Computed values

The (011) surface of Th2MoN3 (space group Immm) was studied in r²SCAN, where its work function equals 2.97 eV.

AlIr2O6 (space group C2/m) was studied in r²SCAN (remark: the magnetic order is undecided), where its site magnetic moment (max.) equals 0.26 μ_B, its μ$_{0M}$ equals 0.01 T, its absolute value of the spin polarization at E$_{F}$ equals 1 % and its energy of the lowest non-ferromagnetic order relative to the ferromagnetic state equals -4 meV per magnetic atom.

Within r2SCANh, Ag3 Au1 In2 O24 S6 (space group P-1, No. 2) is found to have a calculated energy gap of 1.72 eV.

Within r²SCAN, the (103) surface plane of Pd2 Sc1 (space group I4/mmm, No. 139) is found to have a work function of 4.08 eV.

Within r2SCAN+rVV10, the (11-20) surface plane of As1 Te2 Zn3 (space group P6$_{3}$mc, No. 186) is found to have an E$_{surf}$ of 0.36 J/m^2.

Within HSE, Cu1 I2 Li1 Mg2 Te2 (space group P-42$_{1}$m, No. 113) is found to have a calculated direct band gap of 3.02 eV, a calculated E$_{g}$ (with SOC) of 2.82 eV, a ρ$_{calc}$ of 4.02 g/cm3 and a decomposition energy (negative if stable) of 50 meV/atom.

Al1 Ba2 O6 Ta1 (space group Fm-3m, No. 225) was studied in r²SCAN, where its heat of formation equals -3.31 eV/atom.

Na1 Si1 (space group C2/c, No. 15) was studied in r²SCAN, where its magnetic moment equals 0.00 μ_B/atom.

Within r²SCAN, the (110) surface plane of Lu2 O12 Si3 Sr3 (space group Ia-3d, No. 230) (remark: perhaps lowered by a distortion) is found to have an E$_{surf}$ of 2.02 J/m^2.

Within r²SCAN, Pd2ZnSi (space group P21) is found to have a decomposition energy (negative if stable) of 0 meV/atom and a density of states at the Fermi level of 0.24 per eV per atom.

Within the tool for HSE06 with many-body dispersion, Bi1 N1 O4 (space group Pcca, No. 54) (scheme: MBD-FI, parts: layers) is found to have an E$_{exf}$ (HSE06, no dispersion) of -5.6 meV/Å².

Within r²SCAN, O4 Sn1 V1 (space group C2/c, No. 15) is found to have a heat of formation of -2.15 eV/atom.

Si1 Tc3 (space group C2/m, No. 12) was studied in r²SCAN, where its heat of formation equals -0.34 eV/atom.

211 MAX phase Ta$_{2}$AlC was studied in r²SCAN, where its mean atomic volume equals 14.2 Å³/atom.

B1 S3 W1 (space group R3m, No. 160) was studied in the study of doping limits (r2SCAN+rVV10, against HSE06's band edges), where its VBM-referenced Fermi energy at the hole-doping limit equals -1.64 eV and its CBM energy minus n-type Fermi-level pinning energy equals -0.66 eV.

Within r²SCAN, C3 Ca3 Eu2 P2 (space group Pnma, No. 62) is found to have a mean atomic volume of 19.7 Å³/atom.

The (0001) surface plane of Al1 Cu2 (space group P6$_{1}$22, No. 178) was studied in r²SCAN, where its work function equals 4.81 eV.

As4 Be2 Ge1 Si1 (space group Pc, No. 7) was studied in HSE, where its heat of formation equals -0.26 eV/atom.

Within r²SCAN, the (100) surface plane of O48 Pt1 Ta16 Zn7 (space group C2/m, No. 12) is found to have an E$_{surf}$ of 1.18 J/m^2.

Within r²SCAN, Au3 Pt10 Zn9 (space group C2/m, No. 12) is found to have a heat of formation of -0.48 eV/atom.

The (001) surface plane of Cs1 O2 Sc4 Si1 Te2 (space group P4/mmm, No. 123) was studied in r²SCAN, where its work function equals 0.94 eV.

Within r²SCAN, In4SnSe2S6 (space group Cm) is found to have a compression modulus of 55 GPa.

Al4 As6 Ga5 P2 Sb1 (space group Imm2, No. 44) was studied in HSE, where its heat of formation equals -0.51 eV/atom.

Within r2SCAN+rVV10, La2 Pb4 Sn1 Te9 (space group C2/m, No. 12) is found to have a ρ$_{calc}$ of 6.82 g/cm3, a decomposition energy (negative if stable) of 144 meV/atom, a cohesive energy of the solid of 3.68 eV/atom and a density of states at the Fermi level of 0.38 per eV per atom.

Within r2SCAN+rVV10, WCd7As16 (space group I222) is found to have a mean atomic volume of 24.2 Å³/atom.

Within a learned potential, on slabs that it relaxed and DFT didn't, Gd2Ti2O7 (space group Fd-3m) is found to have a mean surface energy γ of the equilibrium morphology (slabs relaxed by ML force field, not by DFT) of 1.41 J/m^2, an area fraction of the dominant facet family in the Wulff shape (MLIP-relaxed slabs, no DFT relaxation) of 99 %, an equilibrium crystal shape (ECS) flatness (slabs relaxed by ML potential, not DFT) of 1, an elongation of the Wulff polyhedron based on surface slabs relaxed by a machine-learned force field instead of DFT of 1 and a sphericity Ψ of the Wulff construction from slabs optimized with a machine-learned interatomic potential and not with DFT of 0.93.

Al15 N16 Y1 (space group Pmm2, No. 25) was studied in r²SCAN, where its heat of formation equals -1.55 eV/atom.

SrAgAsO4 (space group Cmcm) was studied in r2SCANh, where its magnetic moment equals 0.00 μ_B/atom.

Ca1 O12 Pb2 Te2 Zn1 (space group P-3, No. 147) was studied in r2SCAN+rVV10, where its mean atomic volume equals 12.8 Å³/atom.

Within r²SCAN, Fe2Co2Al7 (space group C2/m) is found to have a site magnetic moment (max.) of 2.00 μ_B, a μ$_{0M}$ of 0.40 T, an absolute value of the spin polarization at E$_{F}$ of 22 % and an energy of the lowest non-ferromagnetic order relative to the ferromagnetic state of 18 meV per magnetic atom.

As3 Sn1 (space group R-3m, No. 166) was studied in r²SCAN, where its modulus of rigidity equals 25 GPa and its elastic modulus (E) equals 62 GPa.

Within r2SCAN+rVV10, NaHgAs7O18 (space group R3m) is found to have a magnetic moment of 0.00 μ_B/atom.